Computed values

Tl₂BaGeBr₆ (P2₁/c) was studied in r2SCAN+rVV10, where its energy above the convex hull equals 69 meV per atom, its cohesion energy equals 3.25 eV atom⁻¹, its mass density equals 5.34 g/cc and its formation energy per atom including spin-orbit coupling equals -1.227 eV atom⁻¹.